First-principles data

MgCdSTe (Pmm2, #25), -2.25% biaxial strain in the (100) plane / revPBE0 / computed band gap 2.48 eV
Zn3Pd2 (P-3m1, #164) / DFT-r2SCAN / density 8.576 g/cm³ / mean distance to the nearest neighbour 2.529 Å / lattice constant a 4.218 Å / lattice constant c 5.140 Å / mean distance from the Zn site to its first shell of neighbours 2.747 Å
Ca4SeTe3 (Cmmm), +1.5% uniaxial strain along [010] / DFT-r2SCAN / longest distance from Te to its first shell of neighbours 3.252 Å / mean transverse strain -0.213 %
Ca2SrAs2 (P-3m1, #164) / mBEEF / formation energy -1.31 eV/atom
Ti2CaSrF10 (C2, #5) / HLE17 / magnetic moment 0.14 μB/atom
K2In2PbSn (P4mm) / MS-PBEl / volume 35.5 Å³/atom
CuRuAl2 (Fm-3m, #225) / BEEF-vdW / density of states within about 0.2 eV of the Fermi level 0.415 states/eV per atom / mean Fermi velocity 6.718 10⁵ m/s / shear modulus (Hill average) 52.67 GPa / Young's modulus (Hill average) 142.1 GPa / elastic constant C11 181.4 GPa / elastic constant C12 144.4 GPa
stannite copper cadmium tin selenide (I-42m, #121) / DFT-PBEsol / density 5.810 g/cm³ / mean distance to the nearest neighbour 2.451 Å / lattice constant a 5.813 Å / lattice constant c 11.40 Å / mean distance from the Se site to its 4 nearest neighbours 2.506 Å [experiment: density = 5.77 g/cm³ (tetragonal, calculated from lattice parameters, X-ray), a = 5.832 Å (tetragonal)]
Bi2Au2O2SSe (P4mm, #99), on the lattice of Ag2Bi2O2SSe / rVV10 / lowest optical phonon at the zone centre (negative if imaginary) -116.8 cm⁻¹
SrClBr (R-3m, #166), -1% biaxial strain in the (11-20) plane / r2SCAN+D3(BJ)-ATM / mean electronic relative permittivity 2.945 / long-wavelength refractive index (mean over directions) 1.716
IrLa2Te (R-3m, #166) / PET-OMat-S (machine-learned potential) / formation energy -1.16 eV/atom
Sc2Al3N5 (Imm2) / DFT-HSE06 / computed smallest direct gap 3.888 eV